- Ta4Nb3V (P4/mmm), neutral Nb vacancy (14-fold site), 32-atom cell, from the pure elements: HSE (remark: doubtful: it includes the strain energy of another functional's geometry) formation energy 3.2 eV
- Y6In2CO (Fm-3m), neutral Y vacancy, 30-atom cell, from the pure elements: vdW-DF2 (remark: doubtful: it includes the strain energy of another functional's geometry) formation energy 1.3 eV